We ran r2SCAN on Ti5N7 in P4/mmm and found that its bulk modulus is 221 GPa.

When Ag$_{3}$CdO$_{4}$ in Pm$\bar{3}$n, cubic is calculated with r2SCAN, the bulk modulus is 144 GPa.

We ran r²SCAN+rVV10 on ScCr$_{5}$Te$_{9}$ in P$\bar{3}$, trigonal and found that its bulk modulus is 48 GPa.

We ran r2SCAN on Rb2PaTaO6 in Imma and found that its bulk modulus is 112 GPa.

When Ag$_{2}$CdSiTeSe$_{3}$ in Cm, monoclinic is calculated with r²SCAN+rVV10, the bulk modulus is 48 GPa.

We ran r2SCAN on ThAgAsO in P4/nmm, tetragonal and found that its bulk modulus is 117 GPa.

We ran r²SCAN+U+rVV10 on sodium cuprate(III) in Pmmn, orthorhombic and found that its bulk modulus is 87 GPa.

We ran r2SCAN on Re$_{2}$FeNi$_{12}$Rh$_{8}$B$_{6}$ in Fm$\bar{3}$m, cubic and found that its bulk modulus is 268 GPa.